Simulation summary

GGA-PBE predicts that YFeNi₄Se₈ [F4̄3m] (at 3 GPa) has a lattice constant a of 10.37 angstrom, a volumetric mass density of 6.018 g cm⁻³, an avg. NN distance rNN of 2.437 angstrom, a distance from iron to the closest atom in its first coordination shell of 2.424 angstrom, a first-shell Fe bond distance (max.) of 2.424 angstrom and a (V − V0)/V0 of -3.934 %.
Measurements on unstrained Cu2HgSiSe4 (wurtz-stannite, Pmn21) find a density of 6.248 g/cm³ (300 K, X-ray). GGA-PBE predicts that Cu2HgSiSe4 [I-4] (-1.6% biaxial strain in the (001) plane) has a lattice constant a of 5.620 angstrom, a lattice parameter c of 11.70 angstrom, a volumetric mass density of 6.038 g cm⁻³, an avg. NN distance rNN of 2.406 angstrom, a distance from silicon to the closest atom in its first coordination shell of 2.339 angstrom and a first-shell Si bond distance (max.) of 2.339 angstrom.
GGA-PBE predicts that ZrTiNbN₃ [I4mm] (ε_biax = +0.5% in the (001) plane) has a lattice constant a of 3.152 angstrom, a lattice parameter c of 13.31 angstrom, a volumetric mass density of 6.882 g cm⁻³, an avg. NN distance rNN of 2.147 angstrom, a distance from niobium to the closest atom in its first coordination shell of 2.132 angstrom and a first-shell Nb bond distance (max.) of 2.350 angstrom.
Measurements on unstrained GaSe (hexagonal, c = 32.0 A polytype, P63mc) find a = 3.755, c = 31.99 Å. Measurements on unstrained GaSe (hexagonal, layered) find a density of 5.03 g/cm³. r2SCAN+D3(BJ) gives delta-GaSe [P63mc] (+1% uniaxial strain along [11-20]) a lattice constant a of 3.757 angstrom, a volumetric mass density of 5.014 g cm⁻³, an avg. NN distance rNN of 2.443 angstrom, a distance from selenium to the closest atom in its first coordination shell of 2.455 angstrom, a first-shell Se bond distance (max.) of 2.464 angstrom and an average strain perpendicular to the loading direction of -0.187 %.
GGA-PBEsol gives an ultrathin sheet of ordered TiSnS₃.₅Se₀.₅ (uniaxial strain εxx = +3.2%, x ∥ shortest lattice vector) a lattice constant a of 6.468 angstrom, a b-axis length of 6.899 angstrom, an avg. NN distance rNN of 2.463 angstrom, a distance between the outermost atomic planes of 3.013 angstrom, a distance from titanium to the closest atom in its first coordination shell of 2.366 angstrom and a first-shell Ti bond distance (max.) of 2.634 angstrom.
GGA-PBE gives sodium bismuth sulfide [R3̄m] a lattice constant a of 4.069 angstrom, a lattice parameter c of 20.44 angstrom, a volumetric mass density of 5.034 g cm⁻³, an avg. NN distance rNN of 2.878 angstrom, a distance from sodium to the closest atom in its first coordination shell of 2.952 angstrom and a first-shell Na bond distance (max.) of 2.952 angstrom.
Measurements on SiO2 (P213) find a = 7.12 Å (high-cristobalite, high-temperature form). Measurements on SiO2 (amorphous, fused quartz) find a density of 2200 kg/m³ (298 K). GGA-PBEsol gives SiO2 [P213] a lattice constant a of 7.174 angstrom, a volumetric mass density of 2.162 g cm⁻³, an avg. NN distance rNN of 1.615 angstrom and a shortest Si–X distance (X any atom) of 1.609 angstrom.
GGA-PBEsol predicts that ordered Ge₀.₇₅Si₀.₂₅ [P6̄m2] has a lattice constant a of 3.966 angstrom, a lattice parameter c of 13.01 angstrom, a volumetric mass density of 4.610 g cm⁻³ and an avg. NN distance rNN of 2.418 angstrom.
GGA-PBEsol predicts that TiAlO₃ [R3c] has a lattice constant a of 4.963 angstrom, a lattice parameter c of 13.34 angstrom, a volumetric mass density of 4.299 g cm⁻³, an avg. NN distance rNN of 1.900 angstrom, a distance from titanium to the closest atom in its first coordination shell of 2.006 angstrom and a first-shell Ti bond distance (max.) of 2.077 angstrom.
r2SCAN meta-GGA gives Y2GeSiO7 [Cm] (+1.5% uniaxial strain along [001]) a lattice constant a of 6.922 angstrom, a b-axis length of 9.012 angstrom, a lattice parameter c of 4.920 angstrom, a volumetric mass density of 4.321 g cm⁻³, an avg. NN distance rNN of 1.782 angstrom and a distance from germanium to the closest atom in its first coordination shell of 1.737 angstrom.
GGA-PBEsol predicts that Ga₃AsSb₂ [Imm2] has a lattice constant a of 4.220 angstrom, a b-axis length of 12.65 angstrom, a lattice parameter c of 5.958 angstrom, a volumetric mass density of 5.508 g cm⁻³ and an avg. NN distance rNN of 2.521 angstrom.
In the lab, unstrained Mg3Au (DO_18, P63/mmc) shows a = 4.63, c = 8.44 Å. GGA-PBE predicts that Mg₃Au [P6₃/mmc] (ε_biax = -1.6% in the (0001) plane) has a lattice constant a of 4.631 angstrom, a lattice parameter c of 8.594 angstrom, a volumetric mass density of 5.615 g cm⁻³, an avg. NN distance rNN of 2.743 angstrom, a distance from magnesium to the closest atom in its first coordination shell of 2.674 angstrom and a first-shell Mg bond distance (max.) of 3.058 angstrom.